diamond cubic Si (No. 227), boron-vacancy pair (B_Si–V_Si), charge -1, spin 1, about C3v symmetry, nucleus: Si with 4 Si at 2.36 to 2.37 Å, 3.97 Å from the atom with the most spin, mean of 3 alike
functional: PBEsol on HSE06 geometries
remark: the isotropic part lacks core polarization
isotropic ²⁹Si hyperfine coupling a: -9.85 MHz
axial ²⁹Si hyperfine coupling b (A∥ = a + 2b): -1.61 MHz

3C-SiC (F-43m), vacancy of C next to a vacancy of Si, 3C polytype, charge +1, spin 3/2, about C3v symmetry, nucleus: Si with 4 C at 1.88 to 1.89 Å, 4.61 Å from the atom with the most spin, mean of 3 alike
functional: PBEsol on HSE06 geometries
remark: a state with opposed spins is lower; not HSE06's ground state; the isotropic part lacks core polarization
isotropic ²⁹Si hyperfine coupling a: -2.37 MHz
axial ²⁹Si hyperfine coupling b (A∥ = a + 2b): -0.49 MHz

β-Si3N4 (P63/m), C on N's site next to interstitial O, charge +2, spin 1/2, on the N site with 3 Si at a mean 1.73 Å, about C1 symmetry, nucleus: Si with 3 N at 1.70 to 1.72 Å and 1 C at 1.85 Å, 1.85 Å from the atom with the most spin
functional: PBEsol on HSE06 geometries
remark: the isotropic part lacks core polarization
isotropic ²⁹Si hyperfine coupling a: 28.5 MHz
axial ²⁹Si hyperfine coupling b (A∥ = a + 2b): 1.71 MHz

Si2N2O (No. 36), iron at the silicon position (Fe_Si), charge +1, spin 3/2, about C1 symmetry, nucleus: Si with 1 O at 1.61 Å and 3 N at 1.71 to 1.75 Å, 3.04 Å from the atom with the most spin
functional: DD-PBE0 on HSE06 geometries
remark: the ground state is unsure; the isotropic part lacks core polarization
isotropic ²⁹Si hyperfine coupling a: -10.1 MHz
axial ²⁹Si hyperfine coupling b (A∥ = a + 2b): -0.91 MHz

alpha-quartz SiO2 (No. 154), carbon-tin pair (C_O–Sn_Si), charge -1, spin 1/2, about C1 symmetry, nucleus: Si with 3 O at 1.62 to 1.65 Å and 1 C at 1.78 Å, 1.78 Å from the atom with the most spin
functional: PBEsol on HSE06 geometries
remark: the isotropic part lacks core polarization
isotropic ²⁹Si hyperfine coupling a: 39.0 MHz
axial ²⁹Si hyperfine coupling b (A∥ = a + 2b): -2.74 MHz

alpha-Al2O3 (R-3c), Si on Al's site next to interstitial H, charge +1, spin 1/2, about C1 symmetry, nucleus: Si with 6 O at 1.76 to 1.88 Å, part of the defect, 3.61 Å from the atom with the most spin
functional: r2SCAN on HSE06 geometries
remark: this charge is never the stable one; the isotropic part lacks core polarization
isotropic ²⁹Si hyperfine coupling a: -9.89 MHz
axial ²⁹Si hyperfine coupling b (A∥ = a + 2b): -0.74 MHz